| compound | space group | case | theory | remark | energy change ΔE on forming the pair from isolated defects [eV] |
|---|---|---|---|---|---|
| Mg$_3$Ni$_{18}$Pt$_2$B$_6$ | Cm, No. 8 | far pair | PBEsol | - | 0.084 |
| AlGe$_{10}$Si | P1, No. 1 | far pair | WC | doubtful: it includes the strain energy of another functional's geometry | 0.129 |
| Al$_6$InGeP$_6$As$_2$ | P1, No. 1 | middle pair | RPBE | doubtful: it includes the strain energy of another functional's geometry | -0.010 |
| In5SiGa2Te2Se6 | P3m1 | close pair | r2SCAN+D4 | doubtful: it includes the strain energy of another functional's geometry | -0.637 |
| Al$_2$B$_{12}$CN$_{13}$ | P1, No. 1 | close pair | r2SCAN+rVV10 | doubtful: it includes the strain energy of another functional's geometry | -1.018 |
| Ge$_3$Si$_{12}$P | P1, No. 1 | far pair | GFN1-xTB (tight binding) | - | -0.034 |
| Si$_6$ON$_7$ | P1, No. 1 | close pair | PBE+D3 | doubtful: it includes the strain energy of another functional's geometry | -1.607 |
| Si$_6$BiGe$_5$ | P1, No. 1 | close pair | PBEsol | doubtful | 0.084 |
| YTh3P7Cl | P1 | close pair | r2SCAN+SOC | doubtful: it includes the strain energy of another functional's geometry | 0.636 |
| In$_8$RuP$_6$As$_3$ | Cm, No. 8 | middle pair | PBE | doubtful: it includes the strain energy of another functional's geometry | -0.264 |
| Mg$_6$Zn$_6$S$_5$ClSe$_6$ | P3m1, No. 156 | middle pair | CHGNet 0.3.0+D3(BJ) (machine-learned potential) | - | 0.258 |
| Si8C7N | Fmm2 | close pair | PBEsol | doubtful | 0.443 |
| W$_4$PS$_5$Se$_2$ | Cm, No. 8 | middle pair | PET-OMAD-S+D3(BJ) (machine-learned potential) | - | 0.250 |
| CdIn6As4Sb3 | P1 | far pair | PET-MAD-S 1.6 (machine-learned potential) | - | 0.186 |
| Na$_8$CdSb$_3$ | P-6, No. 174 | far pair | PET-OMat-S+D3(BJ) (machine-learned potential) | - | 0.097 |
| CdPd$_5$Au$_3$In$_3$Sn$_3$ | P3, No. 143 | middle pair | r2SCAN | doubtful: the cell, or its vacuum, may be too small for this result | -0.082 |
| ordered Ge$_{4.5}$Si$_{12.5}$P | Cm, No. 8 | far pair | PBEsol | - | -0.036 |
| Mg$_4$Zn$_2$O$_5$Cl | P3m1, No. 156 | far pair | PBE | doubtful: the cells may differ in a second way, such as a distortion that only some of them made, so their differences needn't come from the stated change | 0.675 |
| Sn$_2$Re$_2$AsS$_7$ | P3m1, No. 156 | close pair | LDA | doubtful: it includes the strain energy of another functional's geometry | 0.245 |
| Nb2Sn2S5ClSe2 | Cm | close pair | PET-MAD-S 1.6 (machine-learned potential) | doubtful: it includes the strain energy of another functional's geometry | 0.404 |
| Ge$_3$Sc$_6$Sb$_6$As$_2$Te$_{19}$ | Cm, No. 8 | close pair | PET-OMat-S (machine-learned potential) | doubtful: it includes the strain energy of another functional's geometry | -0.761 |
| Sc$_9$Al$_6$C$_2$N$_{13}$ | Cm, No. 8 | far pair | PBE | doubtful: it includes the strain energy of another functional's geometry | -0.028 |
| In$_7$Sb$_7$S$_7$P$_2$Te$_{12}$ | R3, No. 146 | far pair | r2SCAN+D4+SOC | doubtful: it includes the strain energy of another functional's geometry | 0.818 |
| Zn$_{16}$Ga$_2$Se$_3$S$_6$Te$_9$ | P1, No. 1 | close pair | AM05 | doubtful: it includes the strain energy of another functional's geometry | -0.603 |